DFT-r2SCAN gives ScHfRh2 [Fm-3m] a DOS at E<sub>F</sub> of 0.78 per eV per atom.
DFT-r2SCAN predicts that YRhGe2 [Immm] has a DOS at E<sub>F</sub> of 0.25 per eV per atom.